Cs2ZnGeCl6 [Fm-3m] by HISS (remark: doubtful: the cell's symmetry or starting geometry may have kept it from a lower structure) -> electron band mass 0.32 m0
Zn4STe3 [P3m1, no. 156] by PBEsol -> electron band mass 0.12 m0
NbLuMg2O6 [R3, no. 146] by r2SCAN (remark: doubtful) -> electron band mass 2.29 m0
NbAlO4 [P2/c, no. 13] by LDA -> electron band mass 1.36 m0
HfTeH2 [I4mm, no. 107] by TASK -> electron band mass 0.45 m0
RhMnTiGe [F-43m, no. 216] by r2SCAN -> electron band mass 3.03 m0
TiBa2OS3 [Immm, no. 71] by r2SCAN (remark: doubtful) -> electron band mass 1.06 m0
Ca2TaN3 [C2/c] by PBEsol -> electron band mass 0.48 m0
ZrSc2MgO6 [R3, no. 146] by r2SCAN -> electron band mass 2.10 m0
Zn2HgMgTeSe3 [Cm, no. 8] by r2SCAN -> electron band mass 0.13 m0
Al2ScN3 [I-4m2, no. 119] by mBJ -> electron band mass 0.59 m0
BiGa2Rh4Ta4Sb [I-4, no. 82] by PBEsol (remark: doubtful) -> electron band mass 0.28 m0
Mg2SrF6 [P-31m, no. 162] by r2SCAN+D3(BJ) -> electron band mass 0.54 m0
PbSi5 [C2/m, no. 12] by HSE06 (remark: doubtful) -> electron band mass 0.24 m0
SnCu2S2Se [Imm2, no. 44] by HSE06 -> electron band mass 0.12 m0
ZnFr2H4 [I4/mmm, no. 139] by r2SCAN+SOC -> electron band mass 0.33 m0